Computed values

Compound, Space group, Case, Functional, Result
mercury(II) cyanamide, "P2_1/c, No. 14", +1.5% (010) biaxial strain, rVV10, calculated minimum vertical band gap 1.867 eV
pyrite-type PbO2, Pa-3, -, HISS, calculated minimum vertical band gap 0.849 eV
LuVN2, "P6_3/mmc, No. 194", -, hybrid DFT (HSE06), calculated minimum vertical band gap 0.750 eV; VRH shear modulus G 176.2 GPa; polycrystalline Young's modulus (Hill) 428.9 GPa; elastic stiffness c11 466.4 GPa; elastic stiffness c12 144.8 GPa; elastic stiffness c13 113.0 GPa
In7P4As3, R3m, -, hybrid DFT (HSE06), calculated minimum vertical band gap 0.881 eV
ZrSn2S5Se, "P3m1, No. 156", -0.8% (0001) biaxial strain, rVV10, calculated minimum vertical band gap 1.016 eV
TiNH, F-43m, +3% shear strain between [001] and [110], hybrid DFT (HSE06), calculated minimum vertical band gap 1.549 eV; strain energy 0.135 meV per atom; shear stress σ_s 0.729 GPa
Cs2ThBr5I, "I4mm, No. 107", under uniaxial strain of -0.8% in the [100] direction, hybrid DFT (HSE06), calculated minimum vertical band gap 4.858 eV; strain energy 0.101 meV per atom; stress along the uniaxial loading direction (positive for tension) -0.097 GPa
cesium hexafluoroaurate, "R-3, No. 148", -2% (10-10) biaxial strain, DFT (r2SCAN), calculated minimum vertical band gap 2.924 eV
LiLa2NbO6, P21/c, +1% biaxial strain in the (001) plane, DFT-LDA, calculated minimum vertical band gap 3.416 eV
Lu2Al2GaN5, "R-3m, No. 166", -, hybrid DFT (HSE06), calculated minimum vertical band gap 3.170 eV; directionally averaged hole effective mass (harmonic mean) 0.535 m_0; VRH shear modulus G 115.5 GPa; polycrystalline Young's modulus (Hill) 295.3 GPa; elastic stiffness c11 419.7 GPa; elastic stiffness c12 147.8 GPa
Ga4AlP5, "I-4m2, No. 119", -, TASK, calculated minimum vertical band gap 2.354 eV
CdHgZn2S4, Cm, at 6 GPa, DFT (PBEsol), calculated minimum vertical band gap 1.080 eV